DFT results

## KCoO2 [P4/nmm], +2% biaxial strain in the (001) plane
DFT (PBEsol) results
remark: not the ground state; doubtful: two programs disagree under PBEsol; without LO-TO splitting
top zone-centre optical mode: 756 cm^-1